First-principles data

* Ge16Te68Se16 glass: r²SCAN+rVV10 (remark: a learned potential made the glass) mass density ρm 5.273 g/cm³, tensile modulus 18.4 GPa, average coordination number 2.42, average bond length d_avg 2.662 Å, energy of formation ΔEf 0.0304 eV/atom
* Ge30Sb22Te34.6S13.4 glass: HSE06 hybrid DFT (remark: a learned potential made the glass) theoretical energy gap excluding band tails 1.34 eV
* 59.4SiO2-14.3La2O3-26.3MgO glass (mol%): r²SCAN with HSE06's shift (remark: a learned potential made the glass) RI at 633 nm 1.700
* Si48Se52 glass: r²SCAN with HSE06's shift (remark: a learned potential made the glass; this method failed a lab check: Tauc gap, between like materials) theoretical optical gap E_opt from Tauc extrapolation 2.04 eV